Simulation summary

At the r2SCAN level, a neutral Au-on-Sn antisite in AuSn2Sb (space group R-3m) (28-atom cell) shows a mean outward shift of the defect site's first shell of neighbours of -0.123 Å and a largest shift of a host atom of 0.150 Å.
According to PBEsol, Zr2Ti2BiSb (space group I4mm) has a bulk modulus of 120 GPa.
At the HSEsol level, the (11-20) PdNiCu2 surface (space group R-3m) (d_slab = 5.2 Å) (remark: doubtful: it includes the strain energy of another functional's geometry) shows a surface energy of 1.7 J/m².
According to r2SCAN, the (100) Ag2CuPS4 surface (space group I-4) (d_slab = 13.8 Å) has an electron affinity of 4.1 eV.
According to PET-OMat-S (machine-learned potential), KInTe2 (space group I4/mcm) has a bulk modulus of 15 GPa.
According to PET-OMat-S (machine-learned potential), the (110) ScGa2N3 surface (space group Cmc21) (d_slab = 9.7 Å) has a surface energy of 1.4 J/m².
At the r2SCAN level, the (110) CaZnSn surface (space group F-43m) (d_slab = 11.7 Å) shows a mean distance to the nearest neighbour of 2.810 Å, a distance between the film's outermost nuclei of 10.93 Å and a shortest distance between two atoms of 2.568 Å.
According to r2SCAN, InGa3Al3P7 (space group R3m) has a calculated widest gap near the Fermi level of 1.503 eV and a calculated gap between filled and empty levels of 1.503 eV.